DFT results

CoSc7Br12 (space group R-3), holes / r2SCAN+SOC (remark: The undoped crystal's own electrons and holes change the coefficient by 10 μV/K or more up to 10¹⁹ per cm³ at 300 K, up to 10²¹ at 600 K and up to 10²¹ at 900 K, and the second set's often at heavier doping and lower temperature too. Those values hang on the gap, and on giving electrons and holes the same relaxation time. r2SCAN usually makes a gap too narrow. HSE06 gives these bands a gap of 0.64 eV) / Seebeck coefficient at 900 K (doping 1e+18 per cm³): 129 μV/K / Seebeck coefficient at 900 K (doping 1e+19 per cm³): 129 μV/K / Seebeck coefficient at 900 K (doping 1e+20 per cm³): 133 μV/K / Seebeck coefficient at 900 K (doping 1e+21 per cm³): 139 μV/K
Cu<sub>2</sub>O (copper(I) oxide) (space group No. 63), negative charge carriers (e⁻) / HSE06+SOC / Seebeck coefficient at 900 K (doping 1e+18 per cm³): -652 μV/K / Seebeck coefficient at 900 K (doping 1e+19 per cm³): -454 μV/K / Seebeck coefficient at 900 K (doping 1e+20 per cm³): -259 μV/K / Seebeck coefficient at 900 K (doping 1e+21 per cm³): -90 μV/K
pharmacolite (CaHAsO<sub>4</sub>·2H<sub>2</sub>O), positive charge carriers (holes) / HSE06+SOC (remark: The holes are so heavy that they may hop rather than move in bands, which the calculation assumes) / Seebeck coefficient at 900 K (doping 1e+18 per cm³): 840 μV/K / Seebeck coefficient at 900 K (doping 1e+19 per cm³): 642 μV/K / Seebeck coefficient at 900 K (doping 1e+20 per cm³): 444 μV/K / Seebeck coefficient at 900 K (doping 1e+21 per cm³): 244 μV/K
Ag<sub>2</sub>Te<sub>4</sub>O<sub>11</sub> (space group No. 2), negative charge carriers (e⁻) / r2SCAN+SOC / Seebeck coefficient at 900 K (doping 1e+18 per cm³): -688 μV/K / Seebeck coefficient at 900 K (doping 1e+19 per cm³): -490 μV/K / Seebeck coefficient at 900 K (doping 1e+20 per cm³): -294 μV/K / Seebeck coefficient at 900 K (doping 1e+21 per cm³): -104 μV/K
ScGa3N4 (space group Cm), holes / HSE06+SOC / Seebeck coefficient at 900 K (doping 1e+18 per cm³): 807 μV/K / Seebeck coefficient at 900 K (doping 1e+19 per cm³): 609 μV/K / Seebeck coefficient at 900 K (doping 1e+20 per cm³): 411 μV/K / Seebeck coefficient at 900 K (doping 1e+21 per cm³): 216 μV/K
NdPt<sub>3</sub>B (space group No. 99), positive charge carriers (holes) / DFT-HSE06 / Seebeck coefficient at 900 K (doping 1e+18 per cm³): 1 μV/K / Seebeck coefficient at 900 K (doping 1e+19 per cm³): 1 μV/K / Seebeck coefficient at 900 K (doping 1e+20 per cm³): 2 μV/K / Seebeck coefficient at 900 K (doping 1e+21 per cm³): 7 μV/K
Zr(PO<sub>4</sub>)F (space group No. 15), negative charge carriers (e⁻) / HSE06+SOC / Seebeck coefficient at 900 K (doping 1e+18 per cm³): -777 μV/K / Seebeck coefficient at 900 K (doping 1e+19 per cm³): -579 μV/K / Seebeck coefficient at 900 K (doping 1e+20 per cm³): -381 μV/K / Seebeck coefficient at 900 K (doping 1e+21 per cm³): -186 μV/K
YF<sub>3</sub> (yttrium fluoride) (space group No. 165), positive charge carriers (holes) / HSE06+SOC / Seebeck coefficient at 900 K (doping 1e+18 per cm³): 828 μV/K / Seebeck coefficient at 900 K (doping 1e+19 per cm³): 630 μV/K / Seebeck coefficient at 900 K (doping 1e+20 per cm³): 432 μV/K / Seebeck coefficient at 900 K (doping 1e+21 per cm³): 240 μV/K
YAl<sub>2</sub>N<sub>3</sub> (space group No. 36), negative charge carriers (e⁻) / r2SCAN+SOC / Seebeck coefficient at 900 K (doping 1e+18 per cm³): -593 μV/K / Seebeck coefficient at 900 K (doping 1e+19 per cm³): -396 μV/K / Seebeck coefficient at 900 K (doping 1e+20 per cm³): -207 μV/K / Seebeck coefficient at 900 K (doping 1e+21 per cm³): -73 μV/K
BaGe<sub>2</sub>As<sub>2</sub> (space group No. 105), positive charge carriers (holes) / r2SCAN+SOC (remark: The undoped crystal's own electrons and holes change the coefficient by 10 μV/K or more up to 10¹⁸ per cm³ at 600 K and up to 10¹⁹ at 900 K, and the second set's often at heavier doping and lower temperature too. Those values hang on the gap, and on giving electrons and holes the same relaxation time. r2SCAN usually makes a gap too narrow. HSE06 gives these bands a gap of 0.69 eV) / Seebeck coefficient at 900 K (doping 1e+18 per cm³): 17 μV/K / Seebeck coefficient at 900 K (doping 1e+19 per cm³): 211 μV/K / Seebeck coefficient at 900 K (doping 1e+20 per cm³): 129 μV/K
CaPbO3 (space group Pnma), holes / r2SCAN+SOC (remark: The undoped crystal's own electrons and holes change the coefficient by 10 μV/K or more up to 10¹⁸ per cm³ at 900 K, and the second set's often at heavier doping and lower temperature too. Those values hang on the gap, and on giving electrons and holes the same relaxation time. r2SCAN usually makes a gap too narrow. HSE06 gives these bands a gap of 1.70 eV) / Seebeck coefficient at 900 K (doping 1e+18 per cm³): 725 μV/K / Seebeck coefficient at 900 K (doping 1e+19 per cm³): 606 μV/K / Seebeck coefficient at 900 K (doping 1e+20 per cm³): 409 μV/K / Seebeck coefficient at 900 K (doping 1e+21 per cm³): 215 μV/K
TlAs<sub>2</sub>O<sub>6</sub> (space group No. 162), positive charge carriers (holes) / HSE06+SOC / Seebeck coefficient at 900 K (doping 1e+18 per cm³): 779 μV/K / Seebeck coefficient at 900 K (doping 1e+19 per cm³): 581 μV/K / Seebeck coefficient at 900 K (doping 1e+20 per cm³): 382 μV/K / Seebeck coefficient at 900 K (doping 1e+21 per cm³): 181 μV/K
Sr2OI2 (space group Ibam), electrons / HSE06+SOC / Seebeck coefficient at 900 K (doping 1e+18 per cm³): -574 μV/K / Seebeck coefficient at 900 K (doping 1e+19 per cm³): -377 μV/K / Seebeck coefficient at 900 K (doping 1e+20 per cm³): -193 μV/K
SrAl<sub>2</sub>SiO<sub>3</sub>N<sub>2</sub> (space group No. 19), positive charge carriers (holes) / r2SCAN+SOC (remark: The holes are so heavy that they may hop rather than move in bands, which the calculation assumes) / Seebeck coefficient at 900 K (doping 1e+18 per cm³): 803 μV/K / Seebeck coefficient at 900 K (doping 1e+19 per cm³): 605 μV/K / Seebeck coefficient at 900 K (doping 1e+20 per cm³): 406 μV/K / Seebeck coefficient at 900 K (doping 1e+21 per cm³): 208 μV/K
beta-iron disilicide, positive charge carriers (holes) / r2SCAN+SOC (remark: The undoped crystal's own electrons and holes change the coefficient by 10 μV/K or more up to 10¹⁹ per cm³ at 900 K, and the second set's often at heavier doping and lower temperature too. Those values hang on the gap, and on giving electrons and holes the same relaxation time. HSE06 gives these bands a gap of 1.60 eV) / Seebeck coefficient at 900 K (doping 1e+18 per cm³): 363 μV/K / Seebeck coefficient at 900 K (doping 1e+19 per cm³): 508 μV/K / Seebeck coefficient at 900 K (doping 1e+20 per cm³): 340 μV/K / Seebeck coefficient at 900 K (doping 1e+21 per cm³): 170 μV/K
ZnGeAsP (space group No. 9), positive charge carriers (holes) / r2SCAN+SOC / Seebeck coefficient at 900 K (doping 1e+18 per cm³): 635 μV/K / Seebeck coefficient at 900 K (doping 1e+19 per cm³): 448 μV/K / Seebeck coefficient at 900 K (doping 1e+20 per cm³): 262 μV/K / Seebeck coefficient at 900 K (doping 1e+21 per cm³): 112 μV/K